An ordered monolayer of the thiol C4H10S (R-SH → RS* + ½ H2, R = butyl) on bare Cu(100) surface (4.51 molecules per nm², 2 per cell) was studied in r2SCAN+rVV10 on rev-vdW-DF2 geometries (remark: not checked against measurements; without the metal adatoms that real thiolates bind), where its SAM formation energy per molecule vs the unfunctionalized surface and gas-phase precursor (negative if exothermic) equals -1.96 eV.
Within r2SCAN+rVV10 on rev-vdW-DF2 geometries, an ordered monolayer of the thiol C11H24OS (R-SH → RS* + H*, R = 11-hydroxyundecyl, H* on a surface anion) on Al2O3(0001) (α phase, clean surface) (3.41 molecules per nm², 2 per cell) (remark: not checked against measurements) is found to have a SAM formation energy per molecule vs the unfunctionalized surface and gas-phase precursor (negative if exothermic) of -2.44 eV.